Formula & Theory & Interfacial energy γ [J/m^2] \\
\hline
GaSb(110)–TiPt₈ interface & r2SCAN & -0.42 \\
Si(001)–RhSi interface, with segregated Ag & r2SCAN & 1.34 \\